Computed values

compound, space group, system, functional, remark, electronic DOS in a window of about ±0.4 eV centered on the Fermi energy [states/eV per atom]
rhombohedral ordered NiGe0.25Si0.75, #146, "Sb dopant on a Ge site, 1 of 4 replaced", GGA-PBEsol, -, 0.414
tetragonal LiPd2Tl, #139, -, GGA-PBE, -, 0.281
rhombohedral ordered Si0.5Sn0.5, #160, "P dopant on a Si site (next to 4 Sn), 25% P doping", GGA-PBEsol, -, 0.230
monoclinic HfTa2C3, #10, "neutral vacant Ta site (site 2 of 3), 24-atom host supercell", LAK, -, 0.178
rock-salt ZrN, Fm-3m, "B substituting for N, 25% B", PW91, -, 0.296
hexagonal ZrNbN2, #187, "neutral vacant Zr site, 36-atom host supercell", r2SCAN meta-GGA, -, 0.291
Ag5HgSn2, Pm, "In substituting for Sn (site 1 of 2), 1 in 8", GGA-PBEsol, -, 0.254
orthorhombic TaTi3Si4, #47, -, vdW-DF-C09, -, 0.577
rock-salt LaAs, -, -, RPBE, -, 0.162
rock-salt NbC, #225, -, rev-vdW-DF2, -, 0.371
orthorhombic TiAlAs, #43, "+2.4% biaxial strain in the (001) plane, indexed on the ordered cell", r2SCAN meta-GGA, -, 0.359
hexagonal CaCuP, #194, "Cd dopant on a Cu site, 12.5% Cd doping", GGA-PBE, doubtful, 0.226
hexagonal Ti5Si3, #193, "neutral Ti self-interstitial, 32-atom host supercell", GGA-PBEsol, -, 0.754
Ta3MoS6, R3, "W substituting for Ta (site 1 of 3), 16.7% W", GGA-PBE, -, 0.518
orthorhombic AgAl3, #65, -, optB88-vdW, -, 0.352
NbMoSe4, P-6m2, -, optB88-vdW, -, 0.396
SnSi7, P3m1, "neutral Si vacancy (site 7 of 7), 32-atom cell", DFT-LDA, -, 0.185
Si3C2Ge, P3m1, "neutral Ge vacancy, 24-atom cell", GGA-PBEsol, -, 0.212
alpha-WB, I41/amd, "(110) surface, 5.5 Å film", rev-vdW-DF2, -, 0.455
rhombohedral Si2CGe, #160, -, GFN1-xTB (tight binding), -, 0.139
PtPdSi2, P21/m, "Ge substituting for Si (site 1 of 2), under -3% of biaxial strain in the (010) plane (on the ordered crystal's own axes), 1 in 16", GGA-PBE, -, 0.231
Ta2NbMo4, Fmm2, -, GGA-PBE, -, 0.670
monoclinic Ti3TaSi8, #8, "neutral C interstitial, 24-atom host supercell", r2SCAN meta-GGA, -, 0.341
orthorhombic Hf4CN3, #65, -, GGA-PBE, -, 0.271